{"formula": "diamond-cubic Ge", "case": "Hg substitutional (Hg_{Ge}), at the measured lattice, charge -1, spin 1/2, about Cs symmetry, nucleus: Ge with 4 Ge at 2.45 Å, 3.94 Å from the atom with the most spin, mean of 2 alike", "xc": "PBEsol on HSE06 geometries", "remark": "probably depends on the cell's size; sensitive to the k-mesh; the isotropic part lacks core polarization", "isotropic hyperfine coupling A_iso of the ⁷³Ge nucleus [MHz]": -4.71, "b(⁷³Ge) (hyperfine tensor with A∥ = a + 2b) [MHz]": -1.72}